Computed values

[MACE-MPA-0 (machine-learned potential)] Pb2In2O5 in P4/mmm: lowest zone-center optical phonon frequency (negative if imaginary) = -174.0 cm^-1
[PET-OMAD-S (machine-learned potential)] Pt2CdCu in P4mm: lowest zone-center optical phonon frequency (negative if imaginary) = 77.65 cm^-1
[optB88-vdW] AlAsSiSe in P3m1: lowest zone-center optical phonon frequency (negative if imaginary) = 67.59 cm^-1
[r2SCAN] SrRhP in P-6m2: lowest zone-center optical phonon frequency (negative if imaginary) = 106.9 cm^-1
[PET-OMAD-S (machine-learned potential)] Nb2Co in I4/mcm, +3% biaxial strain in the (110) plane: lowest zone-center optical phonon frequency (negative if imaginary) = 120.6 cm^-1
[PET-MAD-S 1.6 (machine-learned potential)] Cu2Al3 in P-3m1: lowest zone-center optical phonon frequency (negative if imaginary) = 127.2 cm^-1
[r2SCAN] delafossite ScCuO2 in R-3m, -1.6% uniaxial strain along [1-100]: lowest zone-center optical phonon frequency (negative if imaginary) = 137.7 cm^-1, ⟨ε∞⟩ = 5.536, long-wavelength index of refraction (isotropic average) = 2.353
[PBEsol] CdZn3SeTe3 in R3m, at 2 GPa: lowest zone-center optical phonon frequency (negative if imaginary) = 27.77 cm^-1